Calculated properties

At the PBEsol level, V_Ru[0] (site 1 of 2) in rhombohedral Ru2SnPbO6 [R3, No. 146] (supercell of 30 atoms) shows a near-Fermi-level density of states (DOS, window half-width ≈ 0.4 eV) of 0.563 states/eV per atom, a spin polarization near the Fermi level of -11.42 %, a net spin magnetization integrated over the cell of 3.875 μ_B and a largest on-site spin moment of 0.861 μ_B.
According to HISS+SOC, rhombohedral Zn2IrMgO6 [R3, No. 146] has a near-Fermi-level density of states (DOS, window half-width ≈ 0.4 eV) of 0.244 states/eV per atom.
According to HSE06, Ti_Ge (site 1 of 2) in trigonal Pt2Ge [P31m, No. 157] (substitution level 1/9) has a near-Fermi-level density of states (DOS, window half-width ≈ 0.4 eV) of 0.204 states/eV per atom.
According to MVS, Zr_In in D022 InPd3 (substitution level 1/8) has a near-Fermi-level density of states (DOS, window half-width ≈ 0.4 eV) of 0.398 states/eV per atom.
According to MS1, Hf_Pu in hexagonal PuH3 [P63/mmc, No. 194] (substitution level 1/6) (remark: not the ground state) has a near-Fermi-level density of states (DOS, window half-width ≈ 0.4 eV) of 1.015 states/eV per atom, a spin polarization near the Fermi level of 95.34 %, a net spin magnetization integrated over the cell of 25.57 μ_B and a largest on-site spin moment of 5.061 μ_B.
At the PBEsol level, monoclinic Zn9Ca2Sr [C2/m, No. 12] shows a near-Fermi-level density of states (DOS, window half-width ≈ 0.4 eV) of 0.425 states/eV per atom.
According to r²SCAN+SOC, tetragonal Sn5Ge7 [P-4m2, No. 115] has a near-Fermi-level density of states (DOS, window half-width ≈ 0.4 eV) of 0.072 states/eV per atom.
According to PBEsol, Mo substituting for V in Nb2V3Rh [P63/mmc] (5.56% Mo) has a near-Fermi-level density of states (DOS, window half-width ≈ 0.4 eV) of 1.060 states/eV per atom.
According to HSE06, triclinic In4Ag5 [P-1, No. 2] has a near-Fermi-level density of states (DOS, window half-width ≈ 0.4 eV) of 0.289 states/eV per atom.
At the BEEF-vdW level, orthorhombic Al3Ir [Pnma, No. 62] shows a near-Fermi-level density of states (DOS, window half-width ≈ 0.4 eV) of 0.261 states/eV per atom.
At the PBEsol level, Al_Sc[0] (next to 8 Sc and 4 Sn) in tetragonal SnAlSc6 [P4/mmm, No. 123] (supercell of 32 atoms) shows a near-Fermi-level density of states (DOS, window half-width ≈ 0.4 eV) of 1.315 states/eV per atom.
At the mBEEF level, monoclinic ordered In0.75Ga0.25P0.5Sb0.5 [Pm, No. 6] shows a near-Fermi-level density of states (DOS, window half-width ≈ 0.4 eV) of 0.084 states/eV per atom.
According to WC, orthorhombic Rh11CdTa4 [Amm2, No. 38] (close dopant pair) has a near-Fermi-level density of states (DOS, window half-width ≈ 0.4 eV) of 0.571 states/eV per atom.
According to HSE06, V_Ni[0] in tetragonal NiRh3 [I4/mmm, No. 139] (supercell of 32 atoms) has a near-Fermi-level density of states (DOS, window half-width ≈ 0.4 eV) of 0.639 states/eV per atom, a spin polarization near the Fermi level of -13.10 %, a net spin magnetization integrated over the cell of 15.3 μ_B and a largest on-site spin moment of 1.423 μ_B.
According to HSE06, Cd_Ga (next to 3 As and 1 Te) in orthorhombic Ga5As3Te3 [Pmm2, No. 25] (substitution level 1/15) has a near-Fermi-level density of states (DOS, window half-width ≈ 0.4 eV) of 0.088 states/eV per atom.
According to r²SCAN+SOC, a neutral Au-on-Ru antisite in Sc3Ru2Au [P4/mmm] (24-atom cell) has a near-Fermi-level density of states (DOS, window half-width ≈ 0.4 eV) of 0.416 states/eV per atom.
At the HSE06 level, a neutral Ca vacancy in Ca2RhIn3 [P63/mmc] (36-atom cell) shows a near-Fermi-level density of states (DOS, window half-width ≈ 0.4 eV) of 0.449 states/eV per atom.
According to PBEsol, hexagonal Nb5BGe3 [P63/mcm, No. 193] has a near-Fermi-level density of states (DOS, window half-width ≈ 0.4 eV) of 0.481 states/eV per atom.
At the r²SCAN+SOC level, V_Te[0] (site 1 of 2) in triclinic ordered Sc3SiTe1.5Se0.5 [P-1, No. 2] (supercell of 36 atoms) shows a near-Fermi-level density of states (DOS, window half-width ≈ 0.4 eV) of 0.407 states/eV per atom.
At the SCAN+rVV10 level, V_Sr[0] (site 1 of 3) in tetragonal ordered Sr0.75Ca0.25Ag [P4/mmm, No. 123] (supercell of 32 atoms) shows a near-Fermi-level density of states (DOS, window half-width ≈ 0.4 eV) of 0.670 states/eV per atom.
According to PBEsol, O_N (site 3 of 5) in trigonal V3Nb5C3N5 [P3m1, No. 156] (5% O doping) has a near-Fermi-level density of states (DOS, window half-width ≈ 0.4 eV) of 0.486 states/eV per atom.
At the r2SCAN level, Sc_Ti in cubic Mo3Ti [Fm-3m, No. 225] (substitution level 1/8) shows a near-Fermi-level density of states (DOS, window half-width ≈ 0.4 eV) of 0.824 states/eV per atom.
At the optB88-vdW level, Ni_Ti in cubic Co7Ti4Ge6 [Im-3m, No. 229] (25% Ni doping) shows a near-Fermi-level density of states (DOS, window half-width ≈ 0.4 eV) of 0.642 states/eV per atom.
According to HISS, Hg2PoTe [P4/mmm] has a near-Fermi-level density of states (DOS, window half-width ≈ 0.4 eV) of 0.411 states/eV per atom and a ΔE_mix vs. Fm-3m HgPo and Fm-3m HgTe of 4.440 meV per atom.
According to optB88-vdW, monoclinic Pt7Nb [C2/m, No. 12] has a near-Fermi-level density of states (DOS, window half-width ≈ 0.4 eV) of 0.821 states/eV per atom.
According to r²SCAN+SOC, SrPtCuAs2 [P4/nmm] has a near-Fermi-level density of states (DOS, window half-width ≈ 0.4 eV) of 0.269 states/eV per atom.
At the PBEsol level, Ge_Si (4-fold site) in tetragonal Au4MgSr2Si3 [P-4m2, No. 115] (substitution level 1/12) shows a near-Fermi-level density of states (DOS, window half-width ≈ 0.4 eV) of 0.391 states/eV per atom.
According to PBEsol, Sb_Mo (site 1 of 3) in rhombohedral Mo5WN6 [R32, No. 155] (substitution level 1/20) has a near-Fermi-level density of states (DOS, window half-width ≈ 0.4 eV) of 0.527 states/eV per atom.
According to PBEsol, SrCaAg2F8 [I422] has a near-Fermi-level density of states (DOS, window half-width ≈ 0.4 eV) of 0.443 states/eV per atom and a ΔE_mix vs. I4/mcm CaAgF4 and I4/mcm SrAgF4 of 2.715 meV per atom.
According to HSE06, Cd_Ag (site 3 of 4) in orthorhombic GaZn8Ag4 [Pmm2, No. 25] (25% Cd doping) has a near-Fermi-level density of states (DOS, window half-width ≈ 0.4 eV) of 0.217 states/eV per atom.
According to PBEsol, a neutral Nb vacancy (site 3 of 5) in TaNb7AsP7 [P2] (32-atom cell) has a near-Fermi-level density of states (DOS, window half-width ≈ 0.4 eV) of 0.430 states/eV per atom.
At the TM level, a neutral S-on-Pt antisite in PtSbS [P213] (24-atom cell) shows a near-Fermi-level density of states (DOS, window half-width ≈ 0.4 eV) of 0.436 states/eV per atom.